| formula | method | remark | result |
|---|---|---|---|
| TaPt$_{3}$/InP (110) Schottky junction | r²SCAN with HSE06 band edges | this method failed its lab check | n-type Schottky barrier height 0.34 eV; p-type Schottky barrier height 1.00 eV |
| trigonal PtSe$_{2}$ (0001) on monoclinic As$_{2}$S$_{3}$ (010) | r²SCAN+rVV10 with HSE06 band edges | this method failed a lab check: a barrier's change between two metals on one substrate | n-type Schottky barrier height 1.34 eV; p-type Schottky barrier height 1.37 eV |
| rock-salt ThP (100) on tetragonal ZnSnP$_{2}$ (100) | r²SCAN+rVV10 with HSE06 band edges | this method failed a lab check: a barrier's change between two metals on one substrate | n-type Schottky barrier height 0.57 eV; p-type Schottky barrier height 1.15 eV |
| NiSi/Si (100) Schottky junction, with interfacial Sb | r²SCAN with HSE06 band edges | this method failed its lab check | n-type Schottky barrier height 0.44 eV; p-type Schottky barrier height 0.67 eV |
| cubic ThN (100) on monoclinic HfZrO$_{4}$ (001) [ferroelectric hafnia (100)] | r²SCAN+rVV10 with HSE06 band edges | this method failed a lab check: a barrier's change between two metals on one substrate | n-type Schottky barrier height 1.32 eV; p-type Schottky barrier height 4.40 eV |
| hexagonal Ta$_{2}$AlC (0001) on β-In$_{2}$S$_{3}$ (001) | r²SCAN+rVV10 with HSE06 band edges | this method failed a lab check: a barrier's change between two metals on one substrate | n-type Schottky barrier height 0.16 eV; p-type Schottky barrier height 1.77 eV |
| Ni$_{3}$Ge/3C-SiC (110) Schottky junction | r²SCAN with HSE06 band edges | this method failed its lab check | n-type Schottky barrier height 0.69 eV; p-type Schottky barrier height 1.53 eV |
| PtSi on Si(111), with segregated F | r²SCAN with HSE06 band edges | this method failed its lab check | n-type Schottky barrier height 0.64 eV; p-type Schottky barrier height 0.48 eV |
| cubic HfN (100) on tetragonal ZnGeAs$_{2}$ (110) | r²SCAN+rVV10 with HSE06 band edges | this method failed a lab check: a barrier's change between two metals on one substrate | n-type Schottky barrier height 0.35 eV; p-type Schottky barrier height 0.67 eV |
| cementite-type Cr$_{3}$C (001) on orthorhombic AlInN$_{2}$ (010) [wurtzite (10-10)] | r²SCAN+rVV10 with HSE06 band edges | this method failed a lab check: a barrier's change between two metals on one substrate | n-type Schottky barrier height 0.38 eV; p-type Schottky barrier height 2.14 eV |
| P4/mmm MnGa(110) on P4/nmm LaOF(101) | r²SCAN+rVV10 with HSE06 band edges | this method failed a lab check: a barrier's change between two metals on one substrate | n-type Schottky barrier height 3.02 eV; p-type Schottky barrier height 3.38 eV |
| Fd-3m YRh2(111) on P-3m1 La2O3(0001) | r²SCAN+rVV10 with HSE06 band edges | this method failed a lab check: a barrier's change between two metals on one substrate | n-type Schottky barrier height 1.51 eV; p-type Schottky barrier height 3.76 eV |
| Au(111) on YAlO3(100) (orthorhombic perovskite structure) | r²SCAN+rVV10 with HSE06 band edges | - | n-type Schottky barrier height 3.95 eV |
| amorphous Hf1O1.71N0.19 on GaSb | r²SCAN with hybrid band edges | a learned potential made the glass; this method failed its lab check | conduction band offset (barrier for electrons) 2.028 eV; valence band offset (barrier for holes) 2.752 eV |
| Sn (101)–ML ZrS$_{2}$ interface | r²SCAN+rVV10 with HSE06 band edges | this method failed a lab check: a barrier's change between two contacts, against spectra | n-type Schottky barrier height 0.32 eV; p-type Schottky barrier height 1.666 eV |
| P63/mmc Mg(0001) on P-3m1 ZrS2(0001) | r²SCAN+rVV10 with HSE06 band edges | this method failed a lab check: a barrier's change between two metals on one substrate | n-type Schottky barrier height 0.22 eV; p-type Schottky barrier height 1.45 eV |